First-principles data

DFT-PBEsol gives a Nb-for-Ge substitution in tetragonal germania (1 of 8 replaced) a total magnetic moment per cell of 0.969 μ_B and a largest on-site spin moment of 0.461 μ_B.
DFT-PBEsol gives Zr substituting for Ag (site 1 of 2) in Ag3PS4 in Pmn21 (1 in 12) a ΔE_sub of -0.99 eV.
DFT-r2SCAN gives a Ba-for-Sr substitution (site 3 of 3) in δ-strontium metasilicate (1 of 6 replaced) a ΔE_sub of -0.02 eV.
r²SCAN+D3(BJ) predicts that a Be-for-Si substitution in magnesium orthosilicate (Mg2SiO4) in P-3m1 (1 of 6 replaced) has a ΔE_sub of 6.77 eV.
DFT-PBEsol predicts that a neutral B interstitial in intermetallic La3Ag3In in P-1 (28-atom simulation cell, with respect to the elemental phases) has a defect formation energy of 0.66 eV.
DFT-r2SCAN gives the (110) facet of intermetallic Y2CoZn in Fm-3m (4.8 Å thick film) a work function φ of 2.92 eV.
CHGNet 0.3.0+D3(BJ) (machine-learned potential) predicts that CIn2O7Ta2 in P1 (distant dopant pair) has a binding energy E_b of the defect pair (negative for attraction) of -1.027 eV.
DFT-HSE06 predicts that an In-for-Sn substitution (next to 3 Ge and 1 Si) in Ge4SiSn in Pm (1 of 4 replaced) has a DOS near E_F (about ±0.4 eV) of 0.103 states/eV per atom.